Computed values

According to r2SCAN, CeO₂ (Fm3̄m) (fluorite-type structure, in tension along [100], other stresses relaxed) has a Young's modulus (at small strain) of 314 GPa. According to r2SCAN, Al₂Pt (Fm3̄m) (fluorite-type structure, in tension along [211], other stresses relaxed) has a Young's modulus (at small strain) of 124 GPa.